crystal; space group; method; remark; result
Sr₃Zn₂O₅; Immm; PBEsol; -; "modulus of rigidity (Hill average) 52.36 GPa; Hill-averaged Young's modulus 134.6 GPa; highest zone-center phonon frequency of the computed cell 517.2 cm-1; Voigt-Reuss-Hill Poisson ratio ν_VRH 0.285; longitudinal wave velocity of the polycrystalline aggregate 5.613 km/s; polycrystalline transverse sound velocity 3.078 km/s"
Fe₂CoGe; P4/mmm; HSE06; doubtful; "modulus of rigidity (Hill average) 80.29 GPa; Hill-averaged Young's modulus 203.0 GPa; elastic stiffness coefficient c11 207.9 GPa; elastic stiffness coefficient c12 113.0 GPa; elastic stiffness coefficient c13 105.0 GPa; elastic stiffness coefficient c33 231.6 GPa"
SrInN; P4/nmm; MACE-MPA-0 (machine-learned potential); -; "modulus of rigidity (Hill average) 30.80 GPa; Hill-averaged Young's modulus 76.97 GPa; elastic stiffness coefficient c11 84.30 GPa; elastic stiffness coefficient c12 27.64 GPa; elastic stiffness coefficient c13 31.29 GPa; elastic stiffness coefficient c33 118.5 GPa"
LaHg₃Al; I4mm; MACE-MPA-0 (machine-learned potential); -; "modulus of rigidity (Hill average) 16.48 GPa; Hill-averaged Young's modulus 45.37 GPa; elastic stiffness coefficient c11 73.33 GPa; elastic stiffness coefficient c12 49.98 GPa; elastic stiffness coefficient c13 56.64 GPa; elastic stiffness coefficient c33 79.49 GPa"
Au2B; P63/mmc; SevenNet-0 (machine-learned potential); doubtful: it relaxed to a cell whose proportions differ from the given one's by over 8%; "modulus of rigidity (Hill average) 23.21 GPa; Hill-averaged Young's modulus 66.04 GPa; elastic stiffness coefficient c11 163.8 GPa; elastic stiffness coefficient c12 127.0 GPa; elastic stiffness coefficient c13 116.4 GPa; elastic stiffness coefficient c33 246.3 GPa"
SrCaAuCu; Amm2; PET-OMAD-S (machine-learned potential); -; "modulus of rigidity (Hill average) 18.90 GPa; Hill-averaged Young's modulus 48.98 GPa; Voigt-Reuss-Hill Poisson ratio ν_VRH 0.296; longitudinal wave velocity of the polycrystalline aggregate 3.223 km/s; polycrystalline transverse sound velocity 1.735 km/s; ΘD (elastic) 195.5 K"
TiIrHgAl; F-43m; PET-MAD-S 1.6 (machine-learned potential); -; "modulus of rigidity (Hill average) 25.02 GPa; Hill-averaged Young's modulus 71.43 GPa; elastic stiffness coefficient c11 175.7 GPa; elastic stiffness coefficient c12 157.5 GPa; elastic stiffness coefficient c44 47.91 GPa; Voigt-Reuss-Hill Poisson ratio ν_VRH 0.427"
RbClF; I4/mmm; SevenNet-0 (machine-learned potential); -; "modulus of rigidity (Hill average) 6.28 GPa; Hill-averaged Young's modulus 16.89 GPa; elastic stiffness coefficient c11 31.42 GPa; elastic stiffness coefficient c12 11.01 GPa; elastic stiffness coefficient c13 10.21 GPa; elastic stiffness coefficient c33 38.08 GPa"
Cs₂RbGaF₆; R-3; r2SCAN; doubtful; "modulus of rigidity (Hill average) 17.04 GPa; Hill-averaged Young's modulus 44.66 GPa; Voigt-Reuss-Hill Poisson ratio ν_VRH 0.310; longitudinal wave velocity of the polycrystalline aggregate 3.658 km/s; polycrystalline transverse sound velocity 1.918 km/s"
AuAlO2; Pna21; MACE-MPA-0 (machine-learned potential); -; "modulus of rigidity (Hill average) 32.73 GPa; Hill-averaged Young's modulus 88.83 GPa; Voigt-Reuss-Hill Poisson ratio ν_VRH 0.357; longitudinal wave velocity of the polycrystalline aggregate 4.463 km/s; polycrystalline transverse sound velocity 2.105 km/s; ΘD (elastic) 290.0 K"
CaTaO3; R3c; MACE-MPA-0 (machine-learned potential); -; "modulus of rigidity (Hill average) 53.41 GPa; Hill-averaged Young's modulus 145.4 GPa; elastic stiffness coefficient c11 273.4 GPa; elastic stiffness coefficient c12 160.1 GPa; elastic stiffness coefficient c13 146.6 GPa; elastic stiffness coefficient c33 175.8 GPa"
MgZnPb2As4; I-4; PET-OMat-S (machine-learned potential); -; "modulus of rigidity (Hill average) 19.40 GPa; Hill-averaged Young's modulus 50.66 GPa; elastic stiffness coefficient c11 57.31 GPa; elastic stiffness coefficient c12 35.51 GPa; elastic stiffness coefficient c13 35.53 GPa; elastic stiffness coefficient c33 64.08 GPa"
K₂GaScO₄; P2/m; MACE-MPA-0 (machine-learned potential); -; "modulus of rigidity (Hill average) 52.47 GPa; Hill-averaged Young's modulus 133.9 GPa; Voigt-Reuss-Hill Poisson ratio ν_VRH 0.276; longitudinal wave velocity of the polycrystalline aggregate 6.530 km/s; polycrystalline transverse sound velocity 3.633 km/s; ΘD (elastic) 507.0 K"
Ag₂HgSnS₂Se₂; Fmm2; PET-OMAD-S (machine-learned potential); -; "modulus of rigidity (Hill average) 14.00 GPa; Hill-averaged Young's modulus 38.67 GPa; Voigt-Reuss-Hill Poisson ratio ν_VRH 0.381; longitudinal wave velocity of the polycrystalline aggregate 3.443 km/s; polycrystalline transverse sound velocity 1.509 km/s; ΘD (elastic) 172.2 K"
WInO₄; Cmmm; HSE06; -; "modulus of rigidity (Hill average) 91.13 GPa; Hill-averaged Young's modulus 240.2 GPa; Voigt-Reuss-Hill Poisson ratio ν_VRH 0.318; longitudinal wave velocity of the polycrystalline aggregate 6.373 km/s; polycrystalline transverse sound velocity 3.293 km/s; ΘD (elastic) 480.2 K"
AlSiS₃; P-31m; SevenNet-0 (machine-learned potential); -; "modulus of rigidity (Hill average) 32.12 GPa; Hill-averaged Young's modulus 81.94 GPa; elastic stiffness coefficient c11 130.7 GPa; elastic stiffness coefficient c12 56.24 GPa; elastic stiffness coefficient c13 32.83 GPa; elastic stiffness coefficient c33 74.04 GPa"